DFT results

Compound; Space group; Theory; Result
C15H11MnN12; P-1, #2; r²SCAN+rVV10; magnetization 0.11 T
K2FeCl4; P21, #4; r²SCAN+U+rVV10; "K 3p electron count per atom (filled states) 6.0; K 3p-band center vs. VBM (occupied states) -12.60 eV; Fe 3d electron count per atom (filled states) 6.2; Fe 3d-band center vs. VBM (occupied states) -3.65 eV; Cl 3p electron count per atom (filled states) 5.7; Cl 3p-band center vs. VBM (occupied states) -2.54 eV"
MgFeTi4O10; Amm2, #38; r²SCAN+U; largest sphere-integrated spin magnetisation 3.40 μ_B
Sc3Cu2Ga2; Immm, #71; r2SCAN; "elastic constant C11 112 GPa; elastic constant C12 48.0 GPa; elastic constant C13 72.2 GPa; elastic constant C22 196 GPa; elastic constant C23 65.2 GPa; elastic constant C33 173 GPa"
ScTiCuGa; F-43m, #216; r2SCAN; "average Bader charge of Sc 1.46 e; average Bader charge of Ti 1.07 e; average Bader charge of Cu -1.06 e; average Bader charge of Ga -1.47 e"
Bi2ScCrO6; P21/c; r²SCAN+U; "Cr 3d electron count per atom (filled states) 4.1; Cr 3d-band center vs. VBM (occupied states) -2.31 eV; O 2p electron count per atom (filled states) 5.0; O 2p-band center vs. VBM (occupied states) -3.24 eV"
TlSrCl3; Cmcm; r²SCAN+rVV10; "electron effective mass along the b axis 0.54 m0; a-axis electron effective mass 0.56 m0; m_e* along c 0.62 m0"
CeAg3Cl7; Cm; r²SCAN+rVV10; "b-axis hole mass m_h,b 2.8 m0; hole mass 20° off [101] 3.2 m0; effective hole mass along a direction tilted 26° from the c axis 6.8 m0"
CaCu2In3; P6/mmm, #191; r2SCAN; E_f -0.2 eV/atom
Li3AlN2; Ia-3, #206; r2SCAN; "absolute value of eQV_zz/h at the aluminum nucleus 0.990 MHz; highest zero-field quadrupole resonance frequency of the Al nuclei 0.297 MHz"
BaRhZn2Ga; P4/mmm, #123; r2SCAN; "bare Drude plasma energy 3.00 eV; smallest principal Drude plasma energy ħω_p 2.82 eV; lowest-energy plasmon 11.99 eV; α_s (opaque sample) 58 %; daylight transmission at 10 nm thickness 28 %; width of the energy range where the principal components of Re ε differ in sign 0.00 eV"
Mg2TiO4; Pbam, #55; HSE06; "calculated min. direct gap 4.24 eV; calculated E_g (with SOC) 4.24 eV"